Calculated properties

Co$_{9}$NiIr$_{2}$ in P$\bar{6}$2m | HSE | calculated VBM–CBM gap 0.00 eV
K$_{2}$Tl$_{3}$InCl$_{6}$ in C2 | DD-RSH-CAM+SOC | calculated VBM–CBM gap 4.28 eV